First-principles data

Within hybrid DFT (HSE06), ReAgCaO5 (P4/nmm) is found to have a calculated minimum direct band gap of 2.65 eV.